First-principles data

At the r²SCAN+rVV10 level, the tungsten interstitial (W_i) in Bi3SbTe6 (R-3m, No. 166) (chemically ordered alloy) (remark: this charge state isn't settled) shows a shortest W–Sb bond length, q = +1 of 2.70 Å and a shortest W–Sb bond length, q = 0 of 2.68 Å.